Compound & Space group & Case & Theory & Remark & Result & experimental value \\
\hline
GeSi3O8 & C2 & neutral Si vacancy (site 2 of 2), 24-atom cell, from the pure elements & MACE-MPA-0 (machine-learned potential) & - & defect formation enthalpy ΔHf 16.01 eV & - \\
Al8Te2Se3S3 & Cm & - & r²SCAN+D3(BJ) & - & average spacing between neighboring layers 8.284 Å & - \\
CoAg(11-20) & R-3m & film thickness 9.5 Å & PBE & - & total magnetic moment per atom 0.89 μB per atom & - \\
PtNiSi2(100) & Pmn2_1 & film thickness 7.0 Å & PBE & - & surface formation energy 1.63 J m-2 & - \\
Bi4S3Se3 & Pm & two-dimensional crystal, 2L & rVV10 & doubtful & electron affinity χ 4.49 eV & - \\
wurtzite AlN & P63mc & (10-10) surface, 10.8 Å film & HSE06@PBE & - & electron affinity χ 2.64 eV & AlN (P63mc): electron affinity = 1.9 eV \\
4H-Ag & P63/mmc & (0001) surface, 16.3 Å film & PBEsol & - & mean density of states in a window of roughly ±0.2 eV centred on EF 0.291 states/eV per atom & - \\
antimony telluride & R-3m & two-dimensional crystal, 1L nanosheet & HSE06 & - & electron affinity χ 4.06 eV & - \\
Ni2GeSi & Pmc2_1 & - & MACE-MPA-0 (machine-learned potential) & - & polycrystalline shear modulus in the Voigt-Reuss-Hill approximation 66.92 GPa; Hill-averaged Young's modulus 174.5 GPa & - \\
Cd2SeTe & P3m1 & (11-20) surface, 4.4 Å film & PBE0@PBE & - & valence band maximum below the vacuum level 6.59 eV & - \\
SnSi4C5 & Cm & - & PBE+D3(BJ) & - & computed E_gap 1.14 eV & - \\
NaLiNb2Br12 & Pc & two-dimensional crystal, 1L nanosheet & PBE & doubtful: it includes the strain energy of another functional's geometry & E_f -1.15 eV per atom & - \\
rocksalt calcium telluride & - & - & PBE & - & polycrystalline shear modulus in the Voigt-Reuss-Hill approximation 23.79 GPa; Hill-averaged Young's modulus 58.89 GPa; C11 83.31 GPa; C12 14.48 GPa; C44 18.51 GPa; Hill-averaged Poisson ratio 0.238 & - \\
Si3Ge3N8 & C2 & - & SevenNet-0 (machine-learned potential) & - & bulk modulus K 220 GPa & - \\
TiTaNi4 & F-43m & neutral Ni-on-Ta antisite (NiTa), 24-atom supercell, elemental reference states & SevenNet-l3i5 (machine-learned potential) & - & defect formation enthalpy ΔHf 0.22 eV & - \\
ZnCdTe2 & I-42d & (110) surface, 8.9 Å film & bond-order (force field) & - & surface formation energy 0.65 J m-2 & - \\
In3SbP2 & I-4m2 & - & PBE & - & volumetric mass density 4.933 g/cm3; average nearest-neighbor distance 2.651 Å; length of lattice vector a 4.396 Å; c lattice constant 18.40 Å; mean bond length at the Sb site for 4-fold coordination 2.812 Å; mean bond length at the P site for 4-fold coordination 2.619 Å & - \\
ZnSiSb2(11-20) & R3m & film thickness 4.3 Å & PBEsol & - & computed E_gap 0.70 eV & - \\
Mg6HgSn & P4/mmm & - & BLYP & - & mean density of states in a window of roughly ±0.4 eV centred on EF 0.380 states/eV per atom & - \\
Ag6InSn & Pmm2 & neutral Ag monovacancy (VAg) (site 4 of 4), 32-atom supercell, elemental reference states & r²SCAN+D3(BJ)-ATM & - & defect formation enthalpy ΔHf 0.70 eV & - \\
AgAl3 & C2/m & (001) surface, 14.9 Å film & vdW-DF-cx & - & WF 4.11 eV & - \\
chromium(II) fluoride(001) & P2_1/c & film thickness 9.4 Å & PBE & - & WF 4.54 eV & - \\
Sn2WMoS8 & Pmm2 & Al replacing Sn (AlSn) (site 1 of 2), 1 of 4 replaced & rVV10 & - & substitution energy E_sub -1.19 eV & - \\
CaCdPb(10-10) & P-62m & film thickness 6.7 Å & PBEsol & - & surface formation energy 0.85 J m-2 & - \\
TaWMoP3 & P3m1 & neutral O interstitial, 24-atom cell & LDA & - & maximum host-atom displacement Δr_max 0.629 Å & - \\
InGa3Te4 & I-42m & - & PBE & - & maximum zone-centre vibrational frequency of the computational cell 196.1 cm⁻¹ & - \\
cobalt distannide & I4/mcm & neutral Co monovacancy (VCo), 24-site supercell & PBEsol & - & mean density of states in a window of roughly ±0.4 eV centred on EF 0.560 states/eV per atom; electron spin polarization in an energy window around EF -1.65 %; total spin magnetic moment of the cell 0.553 μB; maximum atom-resolved spin moment 0.142 μB & - \\
Sc2GaN3(001) & I4/mmm & film thickness 13.2 Å & r²SCAN & - & valence band maximum below the vacuum level 3.57 eV & - \\
Nb2CP MAX phase(11-20) & - & film thickness 4.9 Å & PBEsol & - & surface formation energy 2.66 J m-2 & - \\
Rb2Sn2O3 & R-3m & Ba substituting for Rb (site 1 of 2), 1 in 8 & rSCAN & - & computed width of the largest electronic gap close to EF 1.022 eV; computed gap between the highest occupied and lowest unoccupied levels 0.000 eV & - \\
4H-germanium(0001) & P6_3/mmc & 6.7-Å-thick slab passivated with hydrogen & PBE & - & computed E_gap 0.59 eV & - \\
Zr2NbCN2 & Imm2 & - & r²SCAN & - & mean density of states in a window of roughly ±0.2 eV centred on EF 0.315 states/eV per atom & - \\